{"formula": "Ta", "sg": "Im-3m", "case": "Ag on Ta's site next to a vacancy of Ta, in the lowest form on its migration path", "xc": "RPBE", "remark": "the same calculation in PBEsol missed its lab check", "relaxation volume [Å³]": -8.8}
{"formula": "hafnia (HfO2)", "sg": "Pca21", "case": "silicon incorporated on the hafnium sublattice next to yttrium incorporated on the hafnium sublattice, charge-state-specific ground-state geometry", "xc": "HSE06 hybrid DFT", "remark": "not checked against measurements", "relaxation volume (charge -1, Fermi level at the valence band top) [Å³]": 9.3, "relaxation volume (charge -1, Fermi level at the conduction band bottom) [Å³]": 7.9, "slope of the formation energy with tensile biaxial strain in the (001) plane (charge -1, Fermi level at the valence band top) [meV/%]": -225, "slope of the formation energy with tensile strain under uniaxial stress along [100] (charge -1, Fermi level at the valence band top) [meV/%]": -90}
{"formula": "silicon (Si)", "case": "substitutional gold next to the manganese interstitial, charge-state-specific ground-state geometry", "xc": "HSE06 hybrid DFT", "relaxation volume (charge 0) [Å³]": 12.4, "slope of the formation energy with tensile biaxial strain in the (001) plane (charge 0, minimum over orientations) [meV/%]": -114, "slope of the formation energy with tensile biaxial strain in the (001) plane (charge 0, maximum over orientations) [meV/%]": -59, "slope of the formation energy with tensile strain under uniaxial stress along [110] (charge 0, minimum over orientations) [meV/%]": -74, "slope of the formation energy with tensile strain under uniaxial stress along [110] (charge 0, maximum over orientations) [meV/%]": 20}
{"formula": "alpha-quartz SiO2", "sg": "P3221", "case": "Sn on Si's site next to interstitial O, in its lowest form at each charge", "xc": "r2SCAN meta-GGA", "remark": "not checked against measurements", "relaxation volume (charge +1, Fermi level at the valence band top) [Å³]": 24.9, "relaxation volume (charge +1, Fermi level at the conduction band bottom) [Å³]": 39.8}